{"compound": "In2AlAs3", "space_group": "#8", "method": "vdW-DF3-opt1", "V/N [A^3/atom]": 22.2}
{"compound": "La6SbAs3Se2", "space_group": "C2", "method": "PET-OMAD-S (machine-learned potential)", "Hill shear modulus [GPa]": 20.49, "Young's modulus E in the Hill approximation [GPa]": 55.64, "isotropic Poisson ratio (VRH)": 0.357, "longitudinal wave velocity of the polycrystalline aggregate [km/s]": 3.827, "vt (polycrystal) [km/s]": 1.802, "Debye temperature ΘD from the average sound velocity [K]": 195.8}